crystal, system, theory, remark, segregation energy from a substitutional site in bulk Al3Sc (negative if bound) [eV]
S-for-Al substitution at the Σ3 (112)[11̄0] STGB of L1_2 Al₃Sc, "Al substitutional site, 0.4 Å off the boundary plane, 1 solute/1.64 nm²", r²SCAN, not checked against measurements, -1.53